First-principles data

1. Cu$_{3}$AsS$_{4}$ (Pmn2$_{1}$), (110) surface plane: HSE06, as a correction to r2SCAN+rVV10 (remark: about 0.4 eV more on a face of like energy) ionisation energy by HSE06 5.39 eV, electron affinity by HSE06 at the most stable face 4.42 eV
2. ordered Mg$_{0.2}$Hg$_{0.4}$Cd$_{0.4}$Te (I$\bar{4}$m2): DFT-r2SCAN energy of formation -0.5 eV per atom
3. 1T-VSe$_{2}$ (P$\bar{3}$m1): r2SCAN+rVV10 energy of formation -0.8 eV per atom
4. Na$_{3}$TcN$_{3}$ (P2$_{1}$/c): DFT-HSE06 computed least direct gap 2.52 eV